Computed values

At the r²SCAN on HSE06 geometries level, Ti_{i} in wurtzite GaN (charge +1, spin 3/2, about C3v symmetry, nucleus: N with 4 Ga at 1.92 to 2.05 Å and 1 Ti at 2.18 Å, 2.18 Å from the atom with the most spin, mean of 3 alike) (remark: the ground state is unsure; in a test radical the isotropic part was over 25% off the all-electron value) shows an isotropic ¹⁴N hfcc of 6.53 MHz and a ¹⁴N anisotropic hyperfine constant b (A∥ = a + 2b) of -0.88 MHz.